Calculated properties

Crystal  Symmetry  System  Theory  Remark  Result
Ti-alloyed polar Pca2₁ Hf$_{0.25}$Zr$_{0.75}$O$_2$ with Ti on 6.25% of cation sites  -  no applied stress, random alloy modelled by one Zr$_{23}$Hf$_7$Ti$_2$O$_{64}$ SQS, single-domain, axis convention: 1 the longest axis, 3 parallel to P on the fluorite-referenced branch  r2SCAN+rVV10  not checked against measurements  piezoelectric modulus e$_{33}$ -1.95 C/m2; piezoelectric modulus e$_{31}$ -2.59 C/m2; piezoelectric modulus e$_{32}$ -2.27 C/m2; piezoelectric modulus e$_{15}$ -0.45 C/m2; piezoelectric modulus e$_{24}$ 0.69 C/m2
heterostructure of monolayer SnS$_2$ on polar monolayer CuGaP$_2$Se$_6$  -  cells: √3×√3 on 1×1, rotation: 30°, strained to fit: polar layer, its dipole: toward SnS$_2$, its contact side: with Cu  r2SCAN+rVV10  not checked against measurements  calculated band-gap energy 0.65 eV
the aqueous conversion of [Bi(C2H4NO2)(OH)(H2O)3]⁺ (pentagonal pyramidal, singlet, ligand bound by 1 amine N and 1 carboxyl O) to [Bi(C2H4NO2)(OH)(H2O)2]⁺ (square pyramidal, singlet, ligand bound by 1 amine N and 1 carboxyl O)  -  balanced by liquid water; ligand, in any protonation state: glycinate  PBE0-D3(BJ)/SMD//B3LYP-D4 with no outer waters  not checked against measurements  standard-state Gibbs free energy change (25 °C) -6.5 kJ mol⁻¹
single Ti adatom on monolayer h-BN under 1.5% of biaxial tension  -  -  transition-state theory on rev-vdW-DF2 with r2SCAN+rVV10's prefactor  the same calculation in r2SCAN+rVV10 missed its lab check on barriers; a closer site of lower spin may have been missed  Γ$_{hop}$ per path in the easiest direction at 25 °C 1.8e+09 s⁻¹; Γ$_{hop}$ per path in the easiest direction at 100 °C 9.2e+09 s⁻¹; Γ$_{hop}$ per path in the easiest direction at 250 °C 5.9e+10 s⁻¹; Γ$_{hop}$ per path in the easiest direction at 400 °C 1.7e+11 s⁻¹
bare (110)-oriented GaSb substrate  -  etch step *SbH + HF(g) → F (on 1 Ga) + *SbH-H (HF splitting its H-F bond; once the site has reacted with 1 HF), lateral cell size: 1.58 nm²  RPBE//r2SCAN+rVV10  not checked against measurements  energy barrier from the adsorbed reactants to the transition state 0.84 eV; energy of the transition state with respect to the infinitely separated reactants 0.58 eV; reverse barrier 0.40 eV
rutile TiO$_2$  No. 136  rhodium at the titanium position ($\mathrm{Rh_{Ti}}$), charge +1, spin 1, about Cs symmetry, nucleus: O with 3 Ti at 1.93 to 1.98 Å, 3.53 Å from the atom with the most spin, mean of 2 alike  HSE06  -  ¹⁷O isotropic hyperfine coupling constant -1.39 MHz; anisotropic ¹⁷O hyperfine coupling constant b (A∥ = a + 2b) -0.67 MHz; ¹⁷O quadrupole coupling constant 1.89 MHz; η$_{EFG}$ 0.59; spin density integrated over the atom's Voronoi cell 0.011 electrons; PAW-sphere p spin population of the atom 0.010 electrons
wurtzite GaN  No. 186  interstitial molybdenum atom ($\mathrm{Mo_{i}}$), charge +3, spin 3/2, about Cs symmetry, nucleus: Ga with 4 N at 1.81 to 2.07 Å and 1 Mo at 2.44 Å, 2.44 Å from the atom with the most spin, mean of 2 alike  DD-PBE0 on HSE06 geometries  the isotropic part lacks core polarization  isotropic hyperfine parameter a(⁶⁹Ga) -29.8 MHz; ⁶⁹Ga anisotropic hyperfine parameter b (A∥ = a + 2b) 2.72 MHz
amorphous InGaZnO4  -  O atom (bonded to 1 In and 2 Ga; 3.89 Å from the defect) at an O vacancy holding one H (charge -1; as H on metal; the missing O was bonded to 1 In, 2 Ga and 1 Zn; nearest metals Ga at 1.5 Å, Zn at 1.7 Å, In at 2.4 Å, Ga at 2.5 Å and Ga at 2.9 Å)  r²SCAN  such values missed their lab check; a learned potential made the glass; it may ionize in a larger cell; metals trap two of the electrons, and in HSE06 such forms are almost never as stable as charge +1  ¹⁷O QCC (C_Q) 5.71 MHz; quadrupolar asymmetry 0.24
amorphous GeS2  -  reaction Ge-S + H2S → Ge-SH + H-S of one molecule with one Ge-S bond, at one 2.21 Å bond picked as typical, with the attacked Ge bonded to 4 S, and the leaving S to 2 Ge at an angle of 98° to the bond  r2SCAN on r2SCAN+rVV10 geometries  not checked against measurements; a learned potential made the glass  insertion energy of the intact molecule from the gas phase to a site beside the bond in the empty glass 0.65 eV
quartz (SiO$_2$)  No. 154  hafnium–lithium complex ($\mathrm{Hf_{Si}}$–$\mathrm{Li_{i}}$), charge 0, spin 1/2, about C2 symmetry, nucleus: O with 2 Si at 1.60 to 1.62 Å, 4.03 Å from the atom with the most spin, mean of 2 alike  r2SCAN on HSE06 geometries  this charge is never the stable one  ¹⁷O quadrupole coupling constant -4.88 MHz; spin density integrated over the atom's Voronoi cell 0.007 electrons
NbAl$_3$  No. 139  P trapped at a vacancy of Nb, phosphorus absorbed from gaseous P2 at a site bordered by 8 Al, counting the cost of creating the vacancy by moving one Nb to its elemental phase  PBEsol on rescaled r2SCAN geometries  not checked against measurements  heat of solution without zero-point correction 1.49 eV; energy of dissolution (r2SCAN ZPVE included) 1.52 eV
dissociation of adsorbed Al(C$_2$H$_5$)$_2$F into Al(C$_2$H$_5$)$_2$* and F* on Al-terminated NiAl(100)  -  -  harmonic transition-state theory on optB88-vdW//rev-vdW-DF2  the same calculation in rev-vdW-DF2 missed its lab check on barriers  log10 k$_{fwd}$ (s⁻¹) at 200 °C 9.2; log10 k$_{fwd}$ (s⁻¹) at 300 °C 9.9; log10 k$_{fwd}$ (s⁻¹) at 400 °C 10.4; base-10 logarithm of the per-site reverse rate constant in s⁻¹ at 300 °C and unit coverages 7.8; log10 of the reaction probability per incident gas molecule at 300 °C 0.0
SiO$_2$/4H-SiC(11$\bar{2}$0) interface  -  O atom (bonded to 2 Si at 1.64 to 1.65 Å with an angle of 144°; 2.4 Å from the defect's centre; 3.9 Å into the amorphous SiO2 from the interface) at an O vacancy (charge 0; 3.9 Å into the amorphous SiO2 from the interface) in a stack  PBEsol ΔSCF on HSE06 geometries  atoms' shifts narrowly missed their lab check; one small model of the interface  defect-induced shift in the O 1s binding energy of the same atom -0.28 eV; initial-state contribution to the O 1s core-level shift relative to the same atom without the defect -0.04 eV; core-hole screening contribution to the O 1s shift with respect to the same atom in the absence of the defect -0.24 eV
gaseous GeF(NH2)3  -  name: triaminofluorogermane  binary-encounter-Bethe (BEB) theory on Hartree-Fock orbitals with an ωB97M-V threshold  this method missed its lab check  peak total electron-impact ionisation cross-section 11.4 Å²
bixbyite In$_2$O$_3$  -  molybdenum–nitrogen complex ($\mathrm{Mo_{In}}$–$\mathrm{N_{O}}$), In site (6 × O, 2.13–2.23 Å), q = +2  r²SCAN  such values missed their lab check, which had only other elements  initial-state In 3d core-level shift ΔE$_B$ with respect to the perfect crystal for the atom at 2.8 Å from the defect centre 0.83 eV; indium 3d initial-state core-level shift (CLS) in binding energy with respect to the pristine crystal, for the one atom with the lower value among 2 inequivalent types 3.0 Å from the center of the defect 0.68 eV; In 3d BE shift vs. defect-free bulk in the initial-state approximation (single atom 3.0 Å from the defect centre, higher-valued of 2 environments at this distance) 0.76 eV; initial-state In 3d core-level shift ΔE$_B$ with respect to the perfect crystal for the atom at 3.7 Å from the defect centre 0.84 eV; initial-state In 3d core-level shift ΔE$_B$ with respect to the perfect crystal for the atom at 3.9 Å from the defect centre 0.80 eV; initial-state In 3d core-level shift ΔE$_B$ with respect to the perfect crystal for the atom at 4.3 Å from the defect centre 0.78 eV
TiN(100) surface without adsorbates  -  one impact of a neutral 5 eV Cl atom, along the normal, targeting a point 0.1 Å from the highest Ti, on a line 0.10 Å from Ti 0.2 Å under the top and 0.10 Å from N 2.2 Å under the top, slab at 0 K, depths under the host's highest atom (negative = above)  r2SCAN molecular dynamics  one trajectory, not a mean  r(projectile–nearest atom) at t = 1.3 fs 3.54 angstrom; r(projectile–nearest atom) at t = 10.8 fs 2.89 angstrom; r(projectile–nearest atom) at t = 20 fs 2.20 angstrom; r(projectile–nearest atom) at t = 31.2 fs 1.65 angstrom; r(projectile–nearest atom) at t = 39.2 fs 2.02 angstrom; r(projectile–nearest atom) at t = 57 fs 3.07 angstrom
amorphous GaZnO_x (Ga/Zn = 1/5)  -  Zn atom (bonded to 4 O; 2.07 Å from the defect) at an O vacancy (charge +2; the missing O was bonded to 1 Ga and 3 Zn; nearest metals Zn at 1.8 Å, Zn at 2.1 Å, Zn at 2.3 Å, Ga at 2.5 Å and Zn at 3.2 Å)  r²SCAN  such values missed their lab check; a learned potential made the glass  ⁶⁷Zn NMR quadrupolar coupling parameter C_Q 35.0 MHz; quadrupolar asymmetry 0.63
Al$_2$O$_3$(0001) (α phase, clean surface)  -  Co atom (bonded to 5 C and Co) of intact adsorbed dicobalt hexacarbonyl tert-butylacetylene, adsorbate coverage of 0.73 per nm²  r2SCAN on r2SCAN+rVV10 geometries  a bond of the surface opens  atoms-in-molecules (AIM) charge on Co in the ground state 0.53 e; Co Bader charge (core-hole state, incl. hole charge) 0.38 e; extra electrons in the adsorbate's Bader volumes with the core hole relative to the ground state (overestimate of charge transfer) 0.18
c-Si  -  indium–indium complex ($\mathrm{In_{Si}}$–$\mathrm{In_{Si}}$), spin magnetic moments of 0 and 1 μB in charge states 0 and -1, respectively  DD-r2SCAN  -  configuration-coordinate difference ΔQ between the q = 0 and q = -1 equilibrium geometries 2.03 amu^½ Å; largest shift in atomic position between the relaxed 0 and -1 charge states 0.12 angstrom
Al$_2$O$_3$-covered Al$_{0.25}$Ga$_{0.75}$N(0001)  -  interstitial H (charge +1; 0.7 Å into the amorphous Al2O3 from the interface at the Ga face (0001) of Al0.25Ga0.75N; nearest its centre are H at 0.0 Å, H at 0.8 Å and O at 2.2 Å) in a stack  PBEsol on HSE06 geometries  atoms' shifts narrowly missed their lab check; one small model of the interface; the glass has partly ordered; a bond of the stack has broken  defect-induced initial-state ΔE$_B$(N 1s) for one atom at a distance of 3.0 Å from the defect center 0.73 eV; defect-induced initial-state ΔE$_B$(O 1s) for one atom at a distance of 3.0 Å from the defect center 0.22 eV; defect-induced initial-state ΔE$_B$(Ga 2p) for one atom at a distance of 3.1 Å from the defect center 0.38 eV; defect-induced initial-state ΔE$_B$(Al 2p) for one atom at a distance of 3.2 Å from the defect center 0.34 eV; defect-induced initial-state ΔE$_B$(Al 2p) for one atom at a distance of 3.3 Å from the defect center 0.28 eV; defect-induced initial-state ΔE$_B$(O 1s) for one atom at a distance of 3.3 Å from the defect center 0.25 eV
Ru$_2$Al$_3$  No. 139  P trapped at a vacancy of Ru, 4 Ru and 5 Al around P, with one Al hop giving V_Al + Al_Ru  RPBE on rescaled r2SCAN geometries  not checked against measurements  binding energy of interstitial phosphorus to the vacancy excluding ZPE (positive for attraction) 3.83 eV; P–vacancy binding energy (relative to interstitial P, positive for attraction, with r2SCAN ZPE correction) 3.85 eV
GaAlAs$_2$ (P-4m2) containing 1.4×10²¹ C atoms/cm³ in place of 6.25% of the As atoms  -  neutral dopants arranged periodically in an ordered alloy, fixed undoped r2SCAN cell, without spin-orbit interaction  HSE06 on r2SCAN geometries  not checked against measurements  hole Fermi energy (E$_v$ − E$_F$) with the acceptors replaced by host atoms and their holes compensated by jellium 0.297 eV
thermal ALD of Rh on Rh(100) from Rh(acac)(cod), then HCOOH  -  doses: 10 Pa for 2 s then 100 Pa for 10 s, with 5 s purges, acac: acetylacetonate, cod: 1,5-cyclooctadiene  a mean-field microkinetic model on r2SCAN+rVV10//rev-vdW-DF2 (worse than guessing on published processes)  this model missed its lab check; the model has no sink for the precursor's carbon, so any that stays limits growth; no growth of Rh, with solid C favoured; that may be false, as this functional puts deposition too far uphill; not yet steady  net areal density of Rh atoms added per cycle at 300 °C 0.012 atoms/nm²
rutile GeO2  P42/mnm  Y on Ge's site, net spin 2 μB at charge +1 and 1 μB at charge 0  DD-r2SCAN  such values missed their lab check  vertical emission energy for radiative electron capture at charge state +1 2.70 eV; E$_{opt}$ (vertical), hole photoionization to the valence band from charge +1 2.30 eV
Ta$_2$N  No. 162  indium diffusion by exchange with a vacancy, replacing tantalum, with a tantalum-site vacancy as its partner  RPBE on r2SCAN geometries  not checked against measurements; activation energies built on it missed their lab check  migration barrier within the (001) plane 3.78 eV; upper limit on the migration energy for diffusion in all three dimensions 4.25 eV; maximum saddle-point energy of the dopant-moving jumps, with the lowest dopant–vacancy pair as zero 0.87 eV
a-In–Ga–Zn–O with cation ratio In:Ga:Zn = 1:1:2  -  H atom (of a hydroxyl; nearest O at 0.982 and 1.79 Å; its O has Zn at 1.97 Å (which has 4 O), Zn at 2.00 Å (4 O), Zn at 2.38 Å (4 O)) at interstitial H (charge +1; as a hydroxyl; nearest metals Zn at 2.3 Å, Zn at 2.4 Å, Ga at 2.8 Å, Zn at 3.1 Å and Ga at 3.2 Å)  HSE06 on r2SCAN geometries  such values missed their lab check, which had only other elements; a learned potential made the glass  ²H NMR quadrupolar coupling parameter C_Q 0.247 MHz; quadrupolar asymmetry 0.11
hydroxylated (010) surface of β-Ga$_2$O$_3$ with OH densities of 5.8 nm⁻² (terminal) and 5.8 nm⁻² (bridging)  -  Mg atom (in C5H5Mg; bonded to 5 C, and to 3 O of the surface) of the adsorbed product of the step O-H* + MgCp2 → O-Mg(C5H5)* + CpH, adsorbate coverage of 0.73 per nm²  HSE06 ΔSCF on r2SCAN+rVV10 geometries  not checked against measurements; the product may have lower forms  Mg 2p3/2 binding-energy shift from the gas-phase MgCp2 reference (Mg bonded to 10 C) -1.28 eV
a-Al$_2$O$_3$/a-InGaZnO$_4$ stack  -  O atom (bonded to 1 N at 1.31 Å and 1 Al at 1.80 Å with an angle of 125°; bonded to the added N; 2.8 Å into the amorphous Al2O3 from the interface) at an O vacancy with added N (charge +4; spin moment 1 μB; 1.5 Å into the amorphous Al2O3 from the interface) in a stack  HSE06 ΔSCF  atoms' shifts narrowly missed their lab check; one small model of the interface; the mean of any spin-split line; includes a wider rearrangement of the stack; an unsure alignment; atoms move off their sites  defect-induced shift in the O 1s binding energy of the same atom 2.46 eV
hydroxylated m-HfO$_2$($\bar{1}$11) with 2.3 terminal OH, 2.3 bridging OH and 2.3 H$_2$O per nm²  -  F atom (in C5HF6O2; bonded to C; one of 6 alike) of reacted hexafluoroacetylacetone (enol) (split into C5HF6O2 (on Hf) and H (on O)), adsorbate coverage of 0.76 per nm²  PBEsol ΔSCF on r2SCAN+rVV10 geometries  not checked against measurements; other products may be lower  core-level F 1s binding-energy shift relative to F bonded to C in gaseous Hhfac, a mean over 6 such atoms -1.17 eV
InAs  No. 216  relaxed [100] tensile loading at a fixed hydrostatic pressure of −2 GPa, stress and strain measured from equilibrium at that pressure  r²SCAN  -  volumetric strain at a tensile strain of 15% 6.8 %; volumetric strain at a tensile strain of 17.5% 8.2 %; volumetric strain at a tensile strain of 20% 9.8 %; volumetric strain at a tensile strain of 22.5% 11.3 %; volumetric strain at a tensile strain of 25% 12.9 %; volumetric strain at a tensile strain of 27.5% 14.5 %
SiH3CH3 adsorbed on Co/Si-terminated CoSi(100) precovered with 2.6 acac per nm²  -  1.56 nm² cell, acac: acetylacetonate  r2SCAN+rVV10//rev-vdW-DF2  the same calculation in rev-vdW-DF2 missed its lab check on clean surfaces; the slab's lower magnetic state isn't used  binding energy to the surface (negative if bound) -0.36 eV
surface Al(C$_2$H$_5$)$_3$ splitting into Al(C$_2$H$_5$)$_2$ and C$_2$H$_5$, all adsorbed, on Al/Ir-terminated IrAl(110) precovered with 6.8 Cl per nm²  -  periodic surface cell of 1.02 square nanometres  RPBE//rev-vdW-DF2  an adsorbed state may be short-lived; it may split as it lands; the saddle is mainly another motion than the bond's breaking; the reactant is unbound in this method, so this means little  barrier height from the adsorbed reactant to the transition state 0.26 eV